DFT results

With DFT-r2SCAN, we obtain for RbNbO3 (rubidium niobium oxide) in R-3 a crystal density of 4.62 g/cm^3, a formation energy ΔEcp relative to the most competing phases of 9 meV per atom and an atomisation energy per atom of 5.86 eV/atom.
Calculations on zinc-blende InP in F-43m with r2SCAN+rVV10 yield a crystal density of 4.75 g/cm^3, a formation energy ΔEcp relative to the most competing phases of -251 meV per atom and an atomisation energy per atom of 3.45 eV/atom. Experimentally, it has a density of 4787 kg/m³, or 4.787 g/cm³ (cubic -43m) and a cohesive energy of 3.36 eV per atom (zincblende).
Calculations on Sr6Ge (strontium germanide) in P21/m with DFT-r2SCAN yield a crystal density of 3.02 g/cm^3, an atomisation energy per atom of 2.35 eV/atom and a DOS(EF) of 0.18 per eV per atom.
With r2SCAN+U, we obtain for Cs3Fe3Os4O16 (cesium iron osmium oxide) in P-43m a crystal density of 4.97 g/cm^3 and a formation energy ΔEcp relative to the most competing phases of 38 meV per atom.
With DFT-r2SCAN, we obtain for MnPd2Zn3 intermetallic in P4/mmm a crystal density of 9.10 g/cm^3, a formation energy ΔEcp relative to the most competing phases of 25 meV per atom, an atomisation energy per atom of 3.05 eV/atom and a DOS(EF) of 0.42 per eV per atom.
Calculations on ScGeF7 in Imma with r2SCAN+rVV10 yield a crystal density of 3.32 g/cm^3 and an atomisation energy per atom of 4.95 eV/atom.
With DFT-PBEsol, we obtain for HfFeGaH in P4/nmm a crystal density of 10.70 g/cm^3, a formation energy ΔEcp relative to the most competing phases of 60 meV per atom and a DOS(EF) of 0.51 per eV per atom.
With DFT-r2SCAN, we obtain for Cu2NiS2 (copper nickel sulfide) in P-421m a crystal density of 5.66 g/cm^3, a formation energy ΔEcp relative to the most competing phases of 22 meV per atom, an atomisation energy per atom of 3.98 eV/atom and a DOS(EF) of 0.16 per eV per atom.
With DFT-r2SCAN, we obtain for AlB3CoHO8 in P21/m a crystal density of 4.16 g/cm^3, a formation energy ΔEcp relative to the most competing phases of 89 meV per atom and an atomisation energy per atom of 5.95 eV/atom.
With DFT-r2SCAN, we obtain for AlZrMoS5 (aluminum zirconium molybdenum sulfide) in R3m a crystal density of 3.90 g/cm^3, a formation energy ΔEcp relative to the most competing phases of 17 meV per atom, an atomisation energy per atom of 5.04 eV/atom and a DOS(EF) of 0.16 per eV per atom.
With DFT-r2SCAN, we obtain for Co4PdS5 (cobalt palladium sulfide) in P42/mmc a crystal density of 4.64 g/cm^3 and an atomisation energy per atom of 4.27 eV/atom.
Calculations on AsFMgSr in P4/nmm with r2SCAN+rVV10 yield a crystal density of 4.17 g/cm^3, a formation energy ΔEcp relative to the most competing phases of 14 meV per atom and an atomisation energy per atom of 4.24 eV/atom.
With r2SCAN+rVV10, we obtain for Cu2PSe4F in P-1 a crystal density of 4.86 g/cm^3, a formation energy ΔEcp relative to the most competing phases of 22 meV per atom, an atomisation energy per atom of 3.48 eV/atom and a DOS(EF) of 0.41 per eV per atom.
With r2SCAN+U, we obtain for NiTiMoO6 (nickel titanium molybdenum oxide) in Pbcn a crystal density of 5.22 g/cm^3 and a formation energy ΔEcp relative to the most competing phases of 84 meV per atom.
With r2SCAN+rVV10, we obtain for BCoTe3 in P21 a crystal density of 6.55 g/cm^3, a formation energy ΔEcp relative to the most competing phases of 68 meV per atom, an atomisation energy per atom of 3.81 eV/atom and a DOS(EF) of 0.11 per eV per atom.
With DFT-r2SCAN, we obtain for Ba3Zn3N4 (barium zinc nitride) in I-43m a crystal density of 6.03 g/cm^3, a formation energy ΔEcp relative to the most competing phases of 307 meV per atom and an atomisation energy per atom of 3.21 eV/atom.
Calculations on Te2Se2O3 in P1 with r2SCAN+rVV10 yield a crystal density of 5.19 g/cm^3, a formation energy ΔEcp relative to the most competing phases of 30 meV per atom and an atomisation energy per atom of 3.40 eV/atom.
Calculations on CuO (copper oxide) in C2/c with r2SCAN+U+rVV10 yield a crystal density of 6.77 g/cm^3. As measured, CuO (tenorite, C2/c) has a density of 6450 kg/m³.
With DFT-r2SCAN, we obtain for V8BC13H13Se16 in P3 a crystal density of 4.22 g/cm^3, a formation energy ΔEcp relative to the most competing phases of 60 meV per atom, an atomisation energy per atom of 4.62 eV/atom and a DOS(EF) of 0.25 per eV per atom.
With DFT-r2SCAN, we obtain for CaNiB (calcium nickel boride) in P4/nmm (spin polarization neglected) a crystal density of 3.62 g/cm^3, an atomisation energy per atom of 4.58 eV/atom and a DOS(EF) of 0.767 per eV per atom.
Calculations on Co3C2 (cobalt carbide) in P63/mmc with DFT-r2SCAN yield a crystal density of 5.80 g/cm^3, a formation energy ΔEcp relative to the most competing phases of 310 meV per atom, an atomisation energy per atom of 5.57 eV/atom and a DOS(EF) of 0.59 per eV per atom.
Calculations on B2MnO8Si2 in P-1 with r2SCAN+U yield a crystal density of 3.35 g/cm^3 and a formation energy ΔEcp relative to the most competing phases of 22 meV per atom.
With DFT-r2SCAN, we obtain for sinhalite (AlBMgO4) a crystal density of 3.46 g/cm^3, a formation energy ΔEcp relative to the most competing phases of -12 meV per atom and an atomisation energy per atom of 6.29 eV/atom. In the lab, it shows a density of 3.48 g/cm³ (sinhalite, single crystal).
With DFT-r2SCAN, we obtain for Ca3TiO5 in R-3m a crystal density of 3.08 g/cm^3, a formation energy ΔEcp relative to the most competing phases of 161 meV per atom and an atomisation energy per atom of 5.98 eV/atom.